MnPt3 in No. 194 | DFT-r2SCAN | μ_Mn: 4.09 Bohr magnetons | μ_Pt: 0.25 Bohr magnetons; vs experimental value: MnPt3 (Cu3Au type, Pm-3m): ordered moment 3.64 μB (for Mn); MnPt3 (Pm-3m): ordered moment 0.26 μB (for Pt, atomically ordered)
Ce6WO12 in No. 148 | r²SCAN+U | μ_Ce: 0.79 Bohr magnetons | μ_W: 0.46 Bohr magnetons
K3ScCr2Se6 in No. 12 | DFT-r2SCAN | μ_Cr: 2.99 Bohr magnetons
Mg30CrVO32 in P4/mmm | r²SCAN+U | μ_Cr: 3.11 Bohr magnetons | μ_V: -2.23 Bohr magnetons
Ce2W3O12 in No. 15 | r²SCAN+U | μ_Ce: 0.94 Bohr magnetons
Li3In3RhO8 in No. 166 | DFT-r2SCAN | μ_Rh: 0.58 Bohr magnetons
Ba2UNbO6 in C2/m | r²SCAN+U | μ_U: 1.71 Bohr magnetons | μ_Nb: 0.42 Bohr magnetons
FeNiRhCu in No. 216 | DFT-r2SCAN | μ_Fe: 3.25 Bohr magnetons | μ_Ni: 0.81 Bohr magnetons | μ_Rh: 0.64 Bohr magnetons
Sc2Fe3Ir in R-3m | DFT-r2SCAN | μ_Sc: -0.53 Bohr magnetons | μ_Fe: 2.75 Bohr magnetons | μ_Ir: 0.50 Bohr magnetons
Sc6HfZr2 in C2/m | DFT-r2SCAN | μ_Hf: 0.05 Bohr magnetons | μ_Zr: 0.03 Bohr magnetons
Ce2NpO6 in No. 164 | r²SCAN+U | μ_Ce: 0.03 Bohr magnetons | μ_Np: 2.65 Bohr magnetons
K3HgF6 in No. 14 | DFT-r2SCAN | μ_Hg: 0.34 Bohr magnetons
Cu2PuBr6 in No. 14 | r²SCAN+rVV10 | μ_Cu: -0.13 Bohr magnetons | μ_Pu: 4.27 Bohr magnetons
ScV2Fe9 in No. 166 | DFT-r2SCAN | μ_Sc: -0.46 Bohr magnetons | μ_V: -2.37 Bohr magnetons
Ag2TcF6 in No. 136 | DFT-r2SCAN | μ_Tc: 1.73 Bohr magnetons
Y2TiAlN in No. 123 | DFT-r2SCAN | μ_Y: 0.07 Bohr magnetons | μ_Ti: 0.80 Bohr magnetons | μ_Al: -0.08 Bohr magnetons | μ_N: -0.08 Bohr magnetons
CsNpWO6 in Imma | DFT-r2SCAN | μ_Np: 1.77 Bohr magnetons
Fr2NbF6 in No. 12 | DFT-r2SCAN | μ_Nb: 0.47 Bohr magnetons
Cs2Rb3PuO6 in No. 12 | DFT-r2SCAN | μ_Pu: 1.21 Bohr magnetons
Fe2CoAuN in P4/mmm | DFT-r2SCAN | μ_Fe: 2.64 Bohr magnetons | μ_Co: 1.59 Bohr magnetons | μ_Au: 0.09 Bohr magnetons
MnPt5As in P4/mmm | DFT-r2SCAN | μ_Mn: 4.20 Bohr magnetons
FeCo3Al2 in No. 123 | DFT-r2SCAN | μ_Fe: 3.03 Bohr magnetons | μ_Al: -0.04 Bohr magnetons
KNaNbCl6 in P-31c | r²SCAN+rVV10 | μ_Nb: 0.64 Bohr magnetons
KNaWF6 in P-31c | r²SCAN+U | μ_W: 0.96 Bohr magnetons | μ_F: 0.03 Bohr magnetons
MoFe5Pt6 in Immm | DFT-r2SCAN | μ_Mo: -0.97 Bohr magnetons
CrV3Sb2(PO4)6 in No. 1 | r²SCAN+U | μ_Cr: 2.35 Bohr magnetons
RbNp(SO4)2 in No. 14 | r²SCAN+U | μ_Np: 3.55 Bohr magnetons
Rb2CuBr3Cl in No. 71 | r²SCAN+U+rVV10 | μ_Cu: 0.46 Bohr magnetons | μ_Cl: 0.10 Bohr magnetons
Ta4Co2C in No. 227 | DFT-r2SCAN | μ_Co: 1.39 Bohr magnetons
Na2SrVCl6 in No. 146 | r²SCAN+U+rVV10 | μ_V: 2.52 Bohr magnetons
Cs4Ag3NpBr12 in No. 229 | r²SCAN+U | μ_Np: 3.01 Bohr magnetons
RbHg2RuBr8 in No. 2 | r²SCAN+rVV10 | μ_Ru: 0.75 Bohr magnetons